am-In2O3, O atom (bonded to 3 In; 3.85 Å from the defect) at interstitial H (charge -1; as H on metal; nearest metals In at 1.9 Å, In at 2.0 Å, In at 2.8 Å, In at 2.8 Å and In at 3.1 Å) / r2SCAN meta-GGA (remark: not checked against measurements; a learned potential made the glass; usually not the lowest form at this charge; includes a lasting rearrangement of the glass; without the cell's charged background, about 0.2 eV higher per unit of positive charge; with the core hole its sign may differ) / initial-state O 1s binding energy relative to the average for oxygen in the defect-free film: -0.45 eV / initial-state O 1s core-level binding energy shift relative to the same atom in the defect-free structure: 0.07 eV
amorphous gallium-zinc oxide (2:1 Ga:Zn), O atom (bonded to 1 Ga and 2 Zn; to 2 Ga and 2 Zn without the defect; 3.23 Å from the defect) at an O vacancy (charge +2; the missing O was bonded to 2 Ga and 1 Zn; nearest metals Zn at 2.6 Å, Ga at 2.9 Å, Ga at 3.0 Å, Ga at 3.1 Å and Ga at 3.2 Å) / r2SCAN meta-GGA (remark: not checked against measurements; a learned potential made the glass; without the cell's charged background, about 0.2 eV higher per unit of positive charge; with the core hole its sign may differ) / initial-state O 1s binding energy relative to the average for oxygen in the defect-free film: -0.05 eV / initial-state O 1s core-level binding energy shift relative to the same atom in the defect-free structure: -0.11 eV
amorphous phase of In-Ga-Zn-O with 1:2:1 cation stoichiometry, O atom (bonded to 1 In, 1 Ga and 1 Zn; 3.23 Å from the defect) at an O vacancy (charge +2; the missing O was bonded to 3 In; nearest metals In at 2.3 Å, In at 2.5 Å, In at 2.7 Å, Ga at 3.3 Å and Ga at 3.9 Å) / r2SCAN meta-GGA (remark: not checked against measurements; a learned potential made the glass; without the cell's charged background, about 0.2 eV higher per unit of positive charge; with the core hole its sign may differ) / initial-state O 1s binding energy relative to the average for oxygen in the defect-free film: -0.24 eV / initial-state O 1s core-level binding energy shift relative to the same atom in the defect-free structure: 0.35 eV
amorphous In-Ga-Zn oxide (In:Ga:Zn = 1:1:2), O atom (bonded to 3 In and 1 Ga; 3.52 Å from the defect) at an O vacancy (charge +2; the missing O was bonded to 3 In and 1 Zn; nearest metals In at 2.1 Å, In at 2.2 Å, Zn at 2.4 Å, In at 2.8 Å and Zn at 3.5 Å) / r2SCAN meta-GGA (remark: not checked against measurements; a learned potential made the glass; includes a lasting rearrangement of the glass; without the cell's charged background, about 0.2 eV higher per unit of positive charge; with the core hole its sign may differ) / initial-state O 1s binding energy relative to the average for oxygen in the defect-free film: 0.82 eV / initial-state O 1s core-level binding energy shift relative to the same atom in the defect-free structure: 0.11 eV
am-InGaZnO4, O atom (bonded to 1 In, 1 Ga and 1 Zn; 3.92 Å from the defect) at an O vacancy holding two H (charge 0; as two H on metals; the missing O was bonded to 1 Ga and 2 Zn; nearest metals Zn at 1.5 Å, Zn at 2.7 Å, Zn at 2.8 Å, Zn at 3.5 Å and Ga at 3.5 Å) / r2SCAN meta-GGA (remark: not checked against measurements; a learned potential made the glass; the structure isn't a minimum in HSE06; includes a lasting rearrangement of the glass; with the core hole its sign may differ) / initial-state O 1s binding energy relative to the average for oxygen in the defect-free film: -0.43 eV / initial-state O 1s core-level binding energy shift relative to the same atom in the defect-free structure: 0.24 eV
amorphous In-Ga-Zn oxide (In:Ga:Zn = 2:1:1), O atom (bonded to 2 In, 1 Ga and 1 Zn; 3.20 Å from the defect) at an O vacancy holding two H (charge +2; as one H on metal and a hydroxyl; the missing O was bonded to 1 In, 1 Ga and 2 Zn; nearest metals In at 1.8 Å, Zn at 2.0 Å, Zn at 2.2 Å, Ga at 2.4 Å and Zn at 3.6 Å) / r2SCAN meta-GGA (remark: not checked against measurements; a learned potential made the glass; without the cell's charged background, about 0.2 eV higher per unit of positive charge; with the core hole its sign may differ) / initial-state O 1s binding energy relative to the average for oxygen in the defect-free film: 0.58 eV / initial-state O 1s core-level binding energy shift relative to the same atom in the defect-free structure: 0.21 eV
amorphous indium-gallium oxide (1:5 In:Ga), O atom (bonded to 3 Ga; 3.99 Å from the defect) at an O vacancy (charge 0; the missing O was bonded to 3 Ga; nearest metals Ga at 1.5 Å, Ga at 1.6 Å, Ga at 2.2 Å, Ga at 3.5 Å and Ga at 3.9 Å) / r2SCAN meta-GGA (remark: not checked against measurements; a learned potential made the glass; with the core hole its sign may differ) / initial-state O 1s binding energy relative to the average for oxygen in the defect-free film: 0.38 eV / initial-state O 1s core-level binding energy shift relative to the same atom in the defect-free structure: 0.32 eV
amorphous In-Ga-Zn oxide (In:Ga:Zn = 3:2:1), O atom (bonded to 2 Ga and 1 Zn; 3.37 Å from the defect) at an O vacancy holding one H (charge +1; as H on metal; the missing O was bonded to 2 In and 2 Ga; nearest metals In at 2.0 Å, Ga at 2.3 Å, In at 2.3 Å, Ga at 2.4 Å and In at 2.9 Å) / r2SCAN meta-GGA (remark: not checked against measurements; a learned potential made the glass; without the cell's charged background, about 0.2 eV higher per unit of positive charge; with the core hole its sign may differ) / initial-state O 1s binding energy relative to the average for oxygen in the defect-free film: -0.33 eV / initial-state O 1s core-level binding energy shift relative to the same atom in the defect-free structure: 0.04 eV
amorphous indium-zinc oxide (1:1 In:Zn), O atom (bonded to 1 In and 2 Zn; 3.83 Å from the defect) at an O vacancy holding two H (charge +2; as one H on metal and a hydroxyl; the missing O was bonded to 2 In and 1 Zn; nearest metals Zn at 1.9 Å, In at 2.0 Å, In at 2.3 Å, In at 3.2 Å and In at 3.4 Å) / r2SCAN meta-GGA (remark: not checked against measurements; a learned potential made the glass; without the cell's charged background, about 0.2 eV higher per unit of positive charge; with the core hole its sign may differ) / initial-state O 1s binding energy relative to the average for oxygen in the defect-free film: -0.33 eV / initial-state O 1s core-level binding energy shift relative to the same atom in the defect-free structure: 0.03 eV
amorphous indium-zinc oxide (1:2 In:Zn), O atom (bonded to 1 In and 3 Zn; 2.33 Å from the defect) at interstitial H (charge -1; as a hydroxyl; nearest metals Zn at 2.5 Å, Zn at 2.5 Å, Zn at 2.7 Å, In at 2.9 Å and Zn at 3.1 Å) / r2SCAN meta-GGA (remark: not checked against measurements; a learned potential made the glass; it may ionize in a larger cell; metals trap two of the electrons, and in HSE06 such forms are almost never as stable as charge +1; includes a lasting rearrangement of the glass; without the cell's charged background, about 0.2 eV higher per unit of positive charge; with the core hole its sign may differ) / initial-state O 1s binding energy relative to the average for oxygen in the defect-free film: -0.10 eV / initial-state O 1s core-level binding energy shift relative to the same atom in the defect-free structure: -0.17 eV
amorphous In-Zn oxide (In:Zn = 1:5), O atom (bonded to 4 Zn; 3.61 Å from the defect) at interstitial H (charge +1; as a hydroxyl; nearest metals Zn at 2.4 Å, Zn at 2.4 Å, Zn at 2.4 Å, Zn at 2.5 Å and Zn at 2.5 Å) / r2SCAN meta-GGA (remark: not checked against measurements; a learned potential made the glass; without the cell's charged background, about 0.2 eV higher per unit of positive charge; with the core hole its sign may differ) / initial-state O 1s binding energy relative to the average for oxygen in the defect-free film: 0.22 eV / initial-state O 1s core-level binding energy shift relative to the same atom in the defect-free structure: 0.05 eV
amorphous phase of In-Ga-Zn-O with 3:1:1 cation stoichiometry, O atom (bonded to 1 In and 3 Zn; 2.67 Å from the defect) at an O vacancy holding two H (charge 0; as two H on metals; the missing O was bonded to 1 In and 3 Zn; nearest metals Zn at 1.9 Å, Zn at 2.1 Å, In at 2.1 Å, Zn at 2.8 Å and Zn at 3.3 Å) / r2SCAN meta-GGA (remark: not checked against measurements; a learned potential made the glass; with the core hole its sign may differ) / initial-state O 1s binding energy relative to the average for oxygen in the defect-free film: 0.02 eV / initial-state O 1s core-level binding energy shift relative to the same atom in the defect-free structure: 0.20 eV
amorphous phase of In-Ga-Zn-O with 2:3:1 cation stoichiometry, O atom (bonded to 2 Ga and 1 Zn; 3.05 Å from the defect) at an O vacancy (charge +2; the missing O was bonded to 1 In and 2 Ga; nearest metals Ga at 2.2 Å, In at 2.3 Å, Ga at 2.4 Å, Ga at 3.4 Å and Zn at 3.5 Å) / r2SCAN meta-GGA (remark: not checked against measurements; a learned potential made the glass; without the cell's charged background, about 0.2 eV higher per unit of positive charge; with the core hole its sign may differ) / initial-state O 1s binding energy relative to the average for oxygen in the defect-free film: -0.24 eV / initial-state O 1s core-level binding energy shift relative to the same atom in the defect-free structure: 0.31 eV
amorphous phase of In-Ga-Zn-O with 1:1:4 cation stoichiometry, O atom (bonded to 2 In and 2 Zn; 3.06 Å from the defect) at an O vacancy (charge +2; the missing O was bonded to 1 In and 3 Zn; nearest metals In at 1.6 Å, Zn at 2.5 Å, Zn at 2.5 Å, Zn at 2.7 Å and Ga at 3.0 Å) / r2SCAN meta-GGA (remark: not checked against measurements; a learned potential made the glass; without the cell's charged background, about 0.2 eV higher per unit of positive charge; with the core hole its sign may differ) / initial-state O 1s binding energy relative to the average for oxygen in the defect-free film: 0.18 eV / initial-state O 1s core-level binding energy shift relative to the same atom in the defect-free structure: 0.15 eV
amorphous In-Ga oxide (In:Ga = 1:2), O atom (bonded to 2 In and 1 Ga; 2.98 Å from the defect) at interstitial H (charge +1; as a hydroxyl; nearest metals Ga at 2.5 Å, In at 2.6 Å, In at 2.6 Å, In at 2.9 Å and In at 2.9 Å) / r2SCAN meta-GGA (remark: not checked against measurements; a learned potential made the glass; includes a lasting rearrangement of the glass; without the cell's charged background, about 0.2 eV higher per unit of positive charge; with the core hole its sign may differ) / initial-state O 1s binding energy relative to the average for oxygen in the defect-free film: -0.23 eV / initial-state O 1s core-level binding energy shift relative to the same atom in the defect-free structure: 0.03 eV
amorphous phase of In-Ga-Zn-O with 4:2:3 cation stoichiometry, O atom (bonded to 2 In and 2 Ga; to 1 In and 2 Ga without the defect; 2.36 Å from the defect) at an O vacancy holding two H (charge +2; as one H on metal and a hydroxyl; the missing O was bonded to 3 In; nearest metals In at 2.0 Å, In at 2.2 Å, In at 2.2 Å, Ga at 3.0 Å and Zn at 3.1 Å) / r2SCAN meta-GGA (remark: not checked against measurements; a learned potential made the glass; without the cell's charged background, about 0.2 eV higher per unit of positive charge; with the core hole its sign may differ) / initial-state O 1s binding energy relative to the average for oxygen in the defect-free film: 0.67 eV / initial-state O 1s core-level binding energy shift relative to the same atom in the defect-free structure: 0.77 eV
amorphous phase of In-Ga-Zn-O with 2:1:2 cation stoichiometry, O atom (bonded to 2 In and 2 Zn; 3.11 Å from the defect) at an O vacancy (charge 0; the missing O was bonded to 2 In and 2 Zn; nearest metals Zn at 1.8 Å, In at 1.9 Å, Zn at 2.2 Å, In at 2.5 Å and In at 2.9 Å) / r2SCAN meta-GGA (remark: not checked against measurements; a learned potential made the glass; it may ionize in a larger cell; with the core hole its sign may differ) / initial-state O 1s binding energy relative to the average for oxygen in the defect-free film: 0.38 eV / initial-state O 1s core-level binding energy shift relative to the same atom in the defect-free structure: 0.24 eV
amorphous phase of In-Ga-Zn-O with 5:1:3 cation stoichiometry, O atom (bonded to 3 In and 1 Zn; 3.50 Å from the defect) at an O vacancy holding two H (charge 0; as two H on metals; the missing O was bonded to 2 In and 1 Zn; nearest metals In at 2.1 Å, In at 2.1 Å, Zn at 2.2 Å, In at 3.2 Å and Zn at 3.2 Å) / r2SCAN meta-GGA (remark: not checked against measurements; a learned potential made the glass; with the core hole its sign may differ) / initial-state O 1s binding energy relative to the average for oxygen in the defect-free film: -0.15 eV / initial-state O 1s core-level binding energy shift relative to the same atom in the defect-free structure: -0.09 eV
amorphous phase of In-Ga-Zn-O with 1:3:6 cation stoichiometry, O atom (bonded to 1 Ga and 3 Zn; 3.18 Å from the defect) at an O vacancy (charge +2; the missing O was bonded to 1 Ga and 2 Zn; nearest metals Zn at 1.9 Å, Ga at 2.4 Å, Zn at 2.5 Å, Ga at 2.8 Å and Zn at 3.6 Å) / r2SCAN meta-GGA (remark: not checked against measurements; a learned potential made the glass; without the cell's charged background, about 0.2 eV higher per unit of positive charge; with the core hole its sign may differ) / initial-state O 1s binding energy relative to the average for oxygen in the defect-free film: 0.33 eV / initial-state O 1s core-level binding energy shift relative to the same atom in the defect-free structure: 0.04 eV
amorphous gallium-zinc oxide (1:2 Ga:Zn), O atom (bonded to 4 Zn; 2.81 Å from the defect) at an O vacancy holding one H (charge -1; as H on metal; the missing O was bonded to 1 Ga and 3 Zn; nearest metals Zn at 1.5 Å, Zn at 1.6 Å, Zn at 1.8 Å, Zn at 2.0 Å and Zn at 3.3 Å) / r2SCAN meta-GGA (remark: not checked against measurements; a learned potential made the glass; metals trap two of the electrons, and in HSE06 such forms are almost never as stable as charge +1; without the cell's charged background, about 0.2 eV higher per unit of positive charge; with the core hole its sign may differ) / initial-state O 1s binding energy relative to the average for oxygen in the defect-free film: 0.08 eV / initial-state O 1s core-level binding energy shift relative to the same atom in the defect-free structure: 0.15 eV
amorphous gallium-zinc oxide (5:1 Ga:Zn), O atom (bonded to 2 Ga and 1 Zn; to 3 Ga and 1 Zn without the defect; 4.00 Å from the defect) at interstitial H (charge -1; as a hydroxyl; nearest metals Ga at 2.4 Å, Ga at 2.4 Å, Zn at 2.9 Å, Ga at 2.9 Å and Ga at 3.3 Å) / r2SCAN meta-GGA (remark: not checked against measurements; a learned potential made the glass; metals trap two of the electrons, and in HSE06 such forms are almost never as stable as charge +1; without the cell's charged background, about 0.2 eV higher per unit of positive charge; with the core hole its sign may differ) / initial-state O 1s binding energy relative to the average for oxygen in the defect-free film: -0.07 eV / initial-state O 1s core-level binding energy shift relative to the same atom in the defect-free structure: 0.01 eV
amorphous phase of In-Ga-Zn-O with 4:1:1 cation stoichiometry, O atom (bonded to 2 In, 1 Ga and 1 Zn; 2.96 Å from the defect) at an O vacancy holding one H (charge -1; as H on metal; the missing O was bonded to 2 In, 1 Ga and 1 Zn; nearest metals Zn at 1.8 Å, In at 1.8 Å, Zn at 2.5 Å, In at 2.7 Å and In at 3.5 Å) / r2SCAN meta-GGA (remark: not checked against measurements; a learned potential made the glass; it may ionize in a larger cell; metals trap two of the electrons, and in HSE06 such forms are almost never as stable as charge +1; without the cell's charged background, about 0.2 eV higher per unit of positive charge; with the core hole its sign may differ) / initial-state O 1s binding energy relative to the average for oxygen in the defect-free film: -0.22 eV / initial-state O 1s core-level binding energy shift relative to the same atom in the defect-free structure: -0.01 eV
amorphous In-Ga oxide (In:Ga = 3:1), O atom (bonded to 3 In and 1 Ga; 2.93 Å from the defect) at interstitial H (charge -1; as a hydroxyl; nearest metals In at 2.6 Å, Ga at 2.8 Å, Ga at 2.8 Å, In at 2.9 Å and Ga at 3.0 Å) / r2SCAN meta-GGA (remark: not checked against measurements; a learned potential made the glass; it may ionize in a larger cell; metals trap two of the electrons, and in HSE06 such forms are almost never as stable as charge +1; without the cell's charged background, about 0.2 eV higher per unit of positive charge; with the core hole its sign may differ) / initial-state O 1s binding energy relative to the average for oxygen in the defect-free film: 0.77 eV / initial-state O 1s core-level binding energy shift relative to the same atom in the defect-free structure: 0.04 eV
amorphous In-Ga oxide (In:Ga = 1:1), O atom (bonded to 3 In; 3.91 Å from the defect) at interstitial H (charge +1; as a hydroxyl; nearest metals Ga at 2.3 Å, Ga at 2.3 Å, Ga at 2.5 Å, Ga at 2.9 Å and In at 3.2 Å) / r2SCAN meta-GGA (remark: not checked against measurements; a learned potential made the glass; without the cell's charged background, about 0.2 eV higher per unit of positive charge; with the core hole its sign may differ) / initial-state O 1s binding energy relative to the average for oxygen in the defect-free film: -0.37 eV / initial-state O 1s core-level binding energy shift relative to the same atom in the defect-free structure: 0.25 eV